At the r2SCAN meta-GGA level, RhPt3In2 (Pmc21) shows an unscreened intraband plasma energy of 3.13 eV, a smallest principal Drude plasma energy ħω_p of 2.48 eV, a −ε$_{1}$/ε$_{2}$ at 633 nm of 0.25, a total solar absorptance of an opaque surface of 37 %, a visible light transmittance of a 10 nm film of 22 % and a width of the hyperbolic region of 0.00 eV.
At the r2SCAN meta-GGA level, In2Ga4Bi (P2/m) shows an unscreened intraband plasma energy of 8.24 eV, a smallest principal Drude plasma energy ħω_p of 5.85 eV, a lowest plasmon energy of 12.68 eV, a −ε$_{1}$/ε$_{2}$ at 633 nm of 1.6, a total solar absorptance of an opaque surface of 13 % and a visible light transmittance of a 10 nm film of 11 %.